Calculations on oxygen vacancy with 2 incorporated hydrogen atoms near the interface of monoclinic HfO2(001) on amorphous SiO2 (2.0 Å into the amorphous SiO2 from interface 1) with DFT-HSE06 (remark: one site in one model; not checked against measurements) yield a passivation reaction energy (negative if exothermic) exchanging atoms with H2 molecules (Fermi level at mid-gap of monoclinic HfO2) of -0.24 eV.